1. 3C-SiC in F-43m, C on Si's site next to interstitial H, 3C polytype, charge +1, C3v symmetry: RPBE at r²SCAN's lattice bond length H-C (the shortest at the defect, 90-site cell, one k-point) 1.094 Å, mean distance from C to 3 C neighbours (for the defect's C, 90-site cell, one k-point) 1.538 Å
2. HfO2 in Pca21, C on O's site next to interstitial H, charge +1, at a 3-fold site of O, C1 symmetry: r²SCAN bond length H-C (at the defect) 1.091 Å, net spin moment 0 μB